| crystal | case | theory | TS distance between the H and As atoms that become bonded [Å] | TS distance between the O and In atoms that become bonded [Å] | d(H–O) at the TS (bond cleaved) [Å] | lower bound on ν_imag at the transition state [cm-1] |
|---|---|---|---|---|---|---|
| pristine InAs(110) surface | reaction H2O → OH* + H* (dissociative adsorption), 1.57 nm² slab cell | r2SCAN+rVV10 | 1.65 | 2.08 | 1.56 | 492 |